Simulation summary

aqueous-phase reaction of SiH(NH2)2–NHSiH3 (hydrogen-rich nitride or polysilazane cluster model) with HF plus H3O⁺ that breaks the Si–N bond, 3 extra explicit H2O, [preassociated etchant] = 1 M, associative mechanism
functional: ωB97M-V/C-PCM//B3LYP-D4
remark: this method missed its lab check; probably overstates the barrier, as another protonated group would leave first; ωB97M-V's Si-N barriers are far below those from measured etch rates
Gibbs free energy barrier at 25 °C (largest rise from the reactants or any preceding minimum): 33.5 kJ/mol
common logarithm of the transition-state theory (TST) rate per bond per second with 1 molar pre-associated etchant at 25 °C: 6.9

reaction CuF2(g) + e⁻ → CuF⁺(g) + F(g) + 2e⁻
functional: CCSD(T)//ωB97X-D3(BJ)
remark: not checked against measurements
thermochemical threshold E_th(0 K): 14.33 eV

gas-phase ion-pair formation e⁻ + SnCl2(NMe2)2 → SnCl(NMe2)2⁺ + Cl⁻ + e⁻
functional: B2GP-PLYP-D3(BJ)//ωB97X-D3(BJ)
remark: not checked against measurements; a ground state's spin is unsure
thermochemical threshold E_th(0 K): 7.03 eV

antipolar orthorhombic (Pbca) HfO2 with Ce on 12.5% of the cation sites, with the dopants clustered on neighbouring sites, Hf28Ce4O64 supercell, cell shape and volume relaxed to zero stress
functional: LDA
remark: not checked against measurements
computed band gap E_g (counting any defect levels): 2.21 eV

polar orthorhombic (Pca21) HfO2 with Ba on 3.12% of the cation sites and compensating vacancies on 1.56% of the O sites, clamped to the polar phase's (001) plane at -3% biaxial strain, in its own lowest orientation, one quasi-random Hf31BaO63 cell
functional: HSE06 on r2SCAN+rVV10 geometries
remark: not checked against measurements
highest occupied level relative to that of the polar Pca2_1 film, aligned at the anions: -0.14 eV
CBO with respect to the polar Pca21 film, aligned at the anions: -0.14 eV

wz-Al0.67Sc0.33N:Ca,Si with 4.17% Ca and 4.17% Si as percentages of all cation sites, fully relaxed Al28Sc16Si2Ca2N48 supercell, one special quasi-random structure
functional: GGA-PBEsol
remark: not checked against measurements
cell parameter a: 3.283 Å
c-axis lattice parameter: 5.016 Å

InGaZnO4 (amorphous, quench rate = 270 K/ps), O atom (bonded to 2 In and 1 Ga; 2.47 Å from the defect) at an O vacancy (charge +2; the missing O was bonded to 3 In and 1 Ga; nearest metals In at 2.0 Å, In at 2.2 Å, Ga at 2.8 Å, In at 2.8 Å and In at 3.5 Å)
functional: r²SCAN
remark: such values missed their lab check; a learned potential made the glass; the structure isn't a minimum in HSE06; includes a lasting rearrangement of the glass
¹⁷O quadrupolar coupling constant C_Q: 5.52 MHz
η_Q: 0.16

isolated neutral Rb–Os diatomic system, zero of energy at infinitely separated atoms, lowest electronic state obtained
functional: scalar-relativistic ωB97M-V
remark: not checked against measurements; lacks spin-orbit coupling, which matters here
pair potential V(r) at r = 1.1 Å: 144.6 eV
pair potential V(r) at r = 1.2 Å: 92.25 eV
pair potential V(r) at r = 1.3 Å: 59.43 eV
pair potential V(r) at r = 1.4 Å: 38.47 eV
pair potential V(r) at r = 1.5 Å: 24.66 eV
pair potential V(r) at r = 1.6 Å: 15.55 eV

beta-Si3N4 [P63/m], interstitial C, charge +4, Cs symmetry, local vibrational mode: the highest of 2, mainly a stretch of N-C
functional: r²SCAN
wave number within the harmonic approximation: 1443 cm^-1
harmonic frequency with ¹³C substituted for ¹²C at the defect C atom: 1406 cm^-1
ν̃_harm (¹⁴N → ¹⁵N at an N 1.33 Å from the defect C): 1431 cm^-1

W adatom on a free-standing h-BN monolayer with a 21.8° 5-7 grain boundary with B-B bonds, adatom binding site reached from the lower side
functional: r2SCAN+rVV10
remark: this method missed its lab check
z (mid-plane of the sheet = 0): -2.24 Å

borophosphosilicate glass with a 3:2:14 molar ratio of boron to phosphorus to silicon (model composition Si28B6P4O75), one He atom, most stable site in a single supercell, center 3.15 Å from the nearest unperturbed host atom, shortest guest–host distance d(He–O) = 3.16 Å, static
functional: r2SCAN+rVV10
remark: the glass is a bond-switching model
Bader effective charge of helium: -0.01 e
maximum atomic displacement of the glass: 0.04 Å
strain energy stored in the glass: 0.00 eV

isolated Cu atom adsorbed on a bare, distorted cubic TaN(100) slab
functional: r2SCAN+rVV10
remark: this method missed its lab check on metal adatoms; the slab's magnetism may be an artefact; a soft, vacancy-free slab, unlike the real crystal
E_ad, free-atom reference (negative for exothermic adsorption): -2.456 eV

aqueous cleavage of the Si-O bond of Si(OH)2-O in the ring Si(OH)2O(Si(OH)2O) (a cluster model of strained SiO2) by OH⁻, with 3 extra explicit water molecules and 1 M etchant, via an associative route
functional: ωB97M-V/SMD//B3LYP-D4
remark: this method missed its lab check
Gibbs free energy of the reactant complex relative to the separated reactants at 25 °C: -39.8 kJ/mol
G(TS1) − ΣG(isolated reactants) at 25 °C (Si–O bond formation and 2 H transfers): 4.5 kJ/mol
Gibbs free energy of the intermediate (adduct) relative to the separated reactants at 25 °C: -64.4 kJ/mol
Gibbs free energy of TS2 (Si–O bond cleavage) relative to the separated reactants at 25 °C: -61.5 kJ/mol
Gibbs free energy change from the separated reactants to the product complex at 25 °C: -112.6 kJ/mol

transition state of the gas-phase ligand exchange SnCl4 + SiH3N(CH3)2 → Sn(N(CH3)2)Cl3 + SiH3Cl, on the singlet surface
functional: ωB97X-D3(BJ)
bond-breaking Sn···Cl distance: 2.60 Å
Mayer bond order of the scissile tin–chlorine bond: 0.50
bond-breaking Si···N distance: 2.02 Å
Mayer bond order of the scissile silicon–nitrogen bond: 0.61
forming Sn–N bond length: 2.10 Å
Mayer bond order (MBO) of the Sn–N bond being formed: 0.64

tetragonal barium metatitanate, rhodium-for-titanium substitution
functional: DD-RSH-CAM
remark: the perfect host is probably unstable at 0 K; the carriers may be the host's own; a charge may not be stable; a further charge may be stable
q_max (stable charge states): 3 e

reaction Ni(CH2CHCH2)(Cp)* → Ni(CH2CHCH2)* + (Cp)* on Al/Ni-terminated NiAl(110) precovered with 12.8 Al per nm², lateral cell area: 0.94 nm²
functional: harmonic transition-state theory on rev-vdW-DF2
remark: this method missed its lab check on clean surfaces' barriers; DFT didn't follow the whole path
200 °C forward rate constant, log10(k/s⁻¹): 8.0
300 °C forward rate constant, log10(k/s⁻¹): 8.9
400 °C forward rate constant, log10(k/s⁻¹): 9.5
log10 of the reaction probability per gas-surface collision at 300 °C: -2.1

gaseous n-Si4H10⁺, doublet, cation of: tetrasilane
functional: ωB97X-D3(BJ)
zero-point energy: 2.288 eV

AlN (amorphous), one Ne atom, lowest-energy site in one cell, centered 2.26 Å from the nearest atom of the pristine glass, shortest contact Ne–N 2.39 Å
functional: PBE0-D3(BJ) on r2SCAN+rVV10 geometries
remark: not checked against measurements; a learned potential made the glass
energy of solution from the gas phase (negative if energetically favourable): 1.14 eV

trigonal niobium subnitride [P-31m], vacancy-assisted nickel migration, substitutional on the Nb site, paired with V_Nb
functional: r²SCAN
QTAIM charge of Ni in the ground-state configuration: 0.06 e
magnetic moment of Ni in the lowest-energy state: 0.0 μB
ground-state relaxation volume: -7.8 Å^3
closest Ni-N contact in the lowest-energy structure: 1.95 Å

isolated neutral Ga–Re diatomic system, energies in the center-of-mass system, classical scattering by the repulsive branch of the lowest state identified
functional: scalar-relativistic r2SCAN
remark: not checked against measurements
momentum-transfer cross section at 100 eV: 4.52 Å²
momentum-transfer cross section at 300 eV: 2.89 Å²
momentum-transfer cross section at 1000 eV: 1.65 Å²
momentum-transfer cross section at 3000 eV: 0.930 Å²

OH-covered amorphous Al2O3 (7.2 nm⁻²), etch step *Al + *OH + HF(g) + HF(g) → *Al-F + HF(g) + H2O(g) (HF turning OH into H2O, with a second HF as the proton's relay), A = 1.11 nm² per surface cell
functional: r2SCAN+rVV10
remark: not checked against measurements; one patch of a glass that a learned potential made; the surface is metastable, as it has a lower form
E_rxn, isolated reactants to isolated products: -0.66 eV
energy of reaction at the most favorable site found, from isolated reactants to desorbed products: -0.73 eV
ΔE_rxn (separated reactants → adsorbed products, before desorption): -1.79 eV
ΔE_des for both gaseous products: 1.13 eV

CH3NCH2* on Mo(321)
functional: r2SCAN+rVV10//rev-vdW-DF2
remark: the same calculation in rev-vdW-DF2 missed its lab check on binding energies
free energy of adsorption with harmonic vibrational contributions at 200 °C and 10 Pa: -1.65 eV
free energy of adsorption with harmonic vibrational contributions at 300 °C and 10 Pa: -1.38 eV
free energy of adsorption with harmonic vibrational contributions at 400 °C and 10 Pa: -1.11 eV

an isolated pair of neutral Ne and Pd atoms, lowest electronic state found, spin-unrestricted
functional: scalar-relativistic Hartree-Fock
remark: unlike r2SCAN's
net number of unpaired electrons at 2.6 Å: 2

amorphous SiOCN with 11% H (modelled as Si40O40N18C10H14), one NH3 molecule, at one cell's lowest site, centred 1.99 Å from the nearest atom of the undisturbed glass, closest contact N to H 1.87 Å, at rest
functional: r2SCAN+rVV10
remark: the glass is a bond-switching model
7th highest harmonic frequency of the guest (host atoms fixed): 430 cm^-1
8th highest harmonic frequency of the guest (host atoms fixed): 400 cm^-1
9th highest harmonic frequency of the guest (host atoms fixed): 210 cm^-1
10th highest harmonic frequency of the guest (host atoms fixed): 200 cm^-1
11th highest harmonic frequency of the guest (host atoms fixed): 140 cm^-1
12th highest harmonic frequency of the guest (host atoms fixed): 130 cm^-1

gas-phase reaction PH2(NCO) → PH + HNCO
functional: transition-state theory on r2SCAN-D4//PBE0-D3(BJ)
remark: not checked against measurements; the products need a change of spin
log10 of the high-pressure-limit rate constant in s⁻¹ at 200 °C: -14.8
log10 of the high-pressure-limit rate constant in s⁻¹ at 300 °C: -9.8
log10 of the high-pressure-limit rate constant in s⁻¹ at 400 °C: -6.3

Ru(CO)* on Ru(10-15)
functional: rev-vdW-DF2
Bader charge on the adsorbate (net): -0.33 e
work function shift on adsorption at 1 adsorbate per 1.35 nm²: 0.28 eV
top harmonic vibrational frequency of the adsorbed species: 1729 cm^-1

threefold-coordinated Ge atom bonded to three Si atoms near the interface of strain-relaxed Si0.75Ge0.25(001) with SiO2, in the Si0.75Ge0.25, 0.6 Å away from interface 2
functional: r²SCAN
remark: one site in one model; the same calculation in HSE06 failed its lab check on Si and SiC
thermodynamic charge transition level ε(0/-1) referenced to the Si0.75Ge0.25 valence band maximum: 0.46 eV

amorphous In-Ga-Zn oxide (In:Ga:Zn = 4:1:1), O atom (bonded to 1 In, 1 Ga and 1 Zn; 3.54 Å from the defect) at interstitial H (charge +1; as a hydroxyl; nearest metals In at 2.3 Å, In at 2.6 Å, Zn at 2.6 Å, In at 2.6 Å and In at 2.8 Å)
functional: r²SCAN
remark: such values missed their lab check; a learned potential made the glass
¹⁷O quadrupolar coupling constant C_Q: 3.96 MHz
η_Q: 0.56

L12 Al3Sc [Pm-3m], Mo on Sc's site
functional: r²SCAN
remark: not checked against measurements
relaxation volume: -10.8 Å^3
dE_f/dε for biaxial strain in the (001) plane, tension positive: 100 meV/%
formation energy change per unit tensile strain under [100] uniaxial stress: 42 meV/%

single Al interstitial in low-density amorphous SiO2, charge state +2, E_F at midgap, averaged over the lowest-energy site of each cell
functional: PBEsol on r2SCAN geometries
remark: not checked against measurements; the glass is a bond-switching model; charge or spin leaves the guest in some cells
incorporation energy with respect to bulk Al: 3.11 eV
solution energy relative to a free aluminum atom: -0.70 eV

ferroelectric t-BaTiO3(001) (space group P4mm) between O-terminated RuO2(110) electrodes in short circuit, 11 cation planes thick, ending in TiO2, rutile RuO2 strained to fit the film, abrupt single-domain model, planes counted from the interface that the polarization points away from
functional: r2SCAN+rVV10
remark: not checked against measurements
DOS(E_F) of cation plane 7: 7.7e-05 per eV per cation
DOS(E_F) of cation plane 8: 1.8e-05 per eV per cation
DOS(E_F) of cation plane 9: 0.0011 per eV per cation
DOS(E_F) of cation plane 10: 0.00098 per eV per cation
DOS(E_F) of cation plane 11: 0.066 per eV per cation

intermediate of the gas-phase reaction Zr(N(CH3)2)4 + cyclo[NHSiH2NHSiH2] → Zr(NHSiH2NHSiH2N(CH3)2)(N(CH3)2)3, singlet, with both the old and the new bonds; second reactant: a molecular model of a silazane ring of two Si; surface modeled: silicon nitride
functional: ωB97X-D3(BJ)
d(Si–N) for the bond formed by the reaction: 1.96 Å
Si-N MBO (bond formed on reaction): 0.69